[r²SCAN] InGaZnO4 (indium gallium zinc oxide) (space group P2/m), N–Si defect pair (N_O–Si_Ga), ordered-cation model, O site with local environment Ga×2, Zn×2, mean 2.03 Å, N↑ − N↓ equivalent to 1 μB at q = +3 and 0 μB at q = +2 (remark: the pair isn't bound at some charges; one charge would lose its carrier to a band; such barriers missed their lab check, and real ones can be far lower): hole capture barrier Eb (classical, CCD, initial charge state q = +2) = 0.53 eV
[HISS] 3C-SiC (space group F-43m), interstitial N, net spin 1 μB at charge +2 and 0 μB at charge +1 (remark: the spin is unsure; such barriers missed their lab check, and real ones can be far lower): electron capture barrier Eb (classical, CCD, initial charge state q = +2) = 1.00 eV, activation barrier for capture of an electron at charge +2, Marcus model = 1.08 eV, hole capture barrier Eb (classical, CCD, initial charge state q = +1) = 0.00 eV, nonradiative hole capture barrier in the Marcus approximation, charge state +1 before capture = 0.00 eV